Calculated properties

crystal & symmetry & case & method & result & lab value \\
\hline
Y$_5$Ge$_2$O$_{12}$ & C2/m & - & r2SCAN, harmonic & ω$_{max}$ (r2SCAN) 681 cm^-1; lowest cell-doubling phonon frequency (r2SCAN, negative if imaginary) 76 cm^-1; upper bound over lower bound of the lowest forbidden phonon frequency range (DFT-r2SCAN, 1 if there is none) 1.01; r2SCAN harmonic volumetric specific heat at 298 K 2.56 MJ/(m³·K) & - \\
Li$_6$C$_3$Br$_2$ & I4/mmm & - & hybrid DFT (HSE06) & theoretical E$_g$ 2.4 eV & - \\
ZnGa$_4$ & R-3m & - & r2SCAN+rVV10 & magnetic moment per atom 0.0 μ_B/atom & - \\
thortveitite-type In$_2$Si$_2$O$_7$ & - & - & DFT (r2SCAN) & volumetric mass density 5.01 g/cm^3; cohesive energy E$_c$ 5.60 eV/atom & density 5112 kg/m³, or 5.112 g/cm³ \\
CsCuO & Cmcm & temperature: 600, bands: hse06, carriers: holes, doping: 19 & phonons at Γ and the response to a field (r2SCAN+U) & ε$_s$ (AMSET input) 8.9; ħω_po 16 meV & - \\
KAsS2 & Cc & - & hybrid DFT (HSE06) & theoretical E$_g$ 2.9 eV & - \\
Cu$_3$BSe$_4$ & I-42m & - & hybrid DFT (HSE06) & theoretical E$_g$ 0.0 eV & - \\
V2WSe3S3 & P63cm & - & r2SCAN+rVV10 & bulk elastic modulus 46 GPa & - \\